Within MACE-MPA-0 (machine-learned potential), Pb incorporated on the Si sublattice (PbSi) (site 2 of 9) in ordered Ge0.5Si4.5C (Pmm2, #25) (1 in 36) (remark: doubtful: it relaxed to a cell whose proportions differ from the given one's by over 8%) is found to have a substitution energy of 1.63 eV.
Within r2SCAN meta-GGA, ordered ZnSn0.5Ge0.5N2 (I-4, #82) is found to have a length of lattice vector a of 4.651 Å and a c lattice constant of 9.179 Å.
The (100) surface of ScGeTaO6 (P42nm) (4.6 Å film) was studied in HSE06 hybrid DFT, where its E_vac − E_VBM equals 9.00 eV.
Within HSE06 hybrid DFT, neutral interstitial Al (Al(i)) in ordered Sc0.2Al0.8N (I-4m2, #119) (50-atom cell, from the pure elements) is found to have a defect formation energy of 5.43 eV.
A neutral W-on-Ta antisite defect (WTa) (site 1 of 2) in ordered TaW0.5Mo0.5S4 (P3m1, #156) (48-atom cell, from the pure elements) was studied in r2SCAN+SOC (remark: doubtful: it includes the strain energy of another functional's geometry), where its defect formation energy equals 0.79 eV.
Ag8As (I4/mmm, #139) was studied in r2SCAN meta-GGA, where its theoretical E_gap equals 0.00 eV.
Sr3Cu2Sn4 (C2/m) was studied in PET-MAD-S 1.6 (machine-learned potential), where its E_f equals -0.55 eV per atom.
Within r2SCAN meta-GGA, Au3Ag (Cmmm) is found to have a length of lattice vector a of 5.815 Å, a b-axis lattice constant of 8.258 Å and a c lattice constant of 2.910 Å.